Calculated properties

When an isolated Zr adatom at the B-type step (triangular microfacet) on Ru(0001) is calculated with transition-state theory on RPBE with PBEsol's prefactor (remark: the same calculation in r2SCAN+rVV10 missed its lab check on barriers), the on-terrace surface-diffusion hopping rate per path at 25 °C is 2.9e+06 s⁻¹, the on-terrace surface-diffusion hopping rate per path at 100 °C is 4.7e+07 s⁻¹, the on-terrace surface-diffusion hopping rate per path at 250 °C is 1.1e+09 s⁻¹ and the on-terrace surface-diffusion hopping rate per path at 400 °C is 6.4e+09 s⁻¹. We ran harmonic transition-state theory on RPBE//rev-vdW-DF2 on the reaction Ni(CH2CHCH2)2* → Ni(CH2CHCH2)(CH2CHCH)* + H* on Ni/Si-terminated NiSi(111) precovered with 5.2 CH3 per nm² (1.16 nm² cell) (remark: the surface itself rearranges; the layer rearranges into a higher form than its reference, and a lower one may exist; may be too fast, as any rise to the separated fragments isn't counted; the reactant is unbound in this method, so this means little) and found that its log₁₀ of the forward rate constant kf (s⁻¹) at 200 °C is -22.2, its log₁₀ of the forward rate constant kf (s⁻¹) at 300 °C is -16.7 and its log₁₀ of the forward rate constant kf (s⁻¹) at 400 °C is -12.8. We ran HSE06+D3(BJ) on an O dangling bond with a single Al back neighbor near the interface of an amorphous Al2O3 film on monolayer MoS2 (0.3 angstroms inside the Al2O3 (amorphous) from interface 2) (remark: one site in one model; a nearby site is lower; a lower state of another sort isn't counted; includes a wider rearrangement of the stack; not converged with the cell's size; this method missed its lab check; includes rebonding) and found that its configuration coordinate displacement ΔQ for the +1/-1 transition is 8.8 amu^½ Å. When α-phase Ga2O3 (R-3c) where Nb occupies 1.56% of the Ga sites, dopant density 6.5 × 10²⁰ cm⁻³ (without spin-orbit coupling, periodic arrangement of neutral dopant atoms, undoped bulk r2SCAN cell dimensions) is calculated with r2SCAN (remark: not checked against measurements; dopant states pin the Fermi level, so the carrier count is an estimate), the EF relative to the CB edge is 0.369 eV. We ran r²SCAN ΔSCF on an N atom (bonded to 6 Ti at 2.06 to 2.19 Å; 2.0 Å from the defect's centre; 4.2 Å into the electrode from the electrode's other outer plane) at interstitial H (3.2 Å into the electrode from the electrode's outer plane) in a stack of metal-insulator-metal stack (amorphous SiO2, TiN(001) electrodes, O excess of 1.7 atoms/nm²) (remark: atoms' shifts narrowly missed their lab check; one small model of the interface) and found that its Fermi-level-referenced N 1s binding energy (calibrated with one measured line) is 397.02 eV and its N 1s core-level shift relative to the mean binding energy inside the defect-free electrode is -0.21 eV. We ran r²SCAN+rVV10 on the reaction O-H* + SiH3(NEt2) → O-SiH3* + HNEt2 (first ligand exchange) on α-cristobalite SiO2(101) with 4.9 single silanols per nm² (1.63 nm² cell) (remark: not checked against measurements) and found that its adsorption energy E_ads of the reactant (negative = exothermic) is -0.83 eV, its reaction energy from separated reactants to separated products is -0.65 eV, its ΔE_rxn (separated reactants → separated products, best site found) is -0.72 eV, its reaction energy ΔEr before product desorption, referenced to the separated reactants is -1.39 eV and its energy cost of releasing the product molecule from the surface into the gas phase is 0.74 eV. When polar Pca2₁ ZrO2 containing Ho on 6.25% of cation sites together with compensating O-site vacancies on 1.56% of O sites (zero stress, one Zr30Ho2O63 special quasirandom structure (SQS)) is calculated with r²SCAN+rVV10 (remark: not checked against measurements), the mean electronic dielectric constant is 4.98. We ran r²SCAN on HSE06 geometries on P on Si's site in ZrSiO4 (space group I41/amd) (charge -2, spin 1/2, about C1 symmetry, nucleus: O with 1 Si at 1.66 Å and 2 Zr at 2.08 to 2.31 Å, 2.87 Å from the atom with the most spin) (remark: this charge is never the stable one; in a test radical the isotropic part was over 25% off the all-electron value) and found that its ¹⁷O isotropic hyperfine coupling constant is -14.9 MHz and its axial component of the ¹⁷O hyperfine tensor, (A∥ − A_iso)/2 is -1.67 MHz.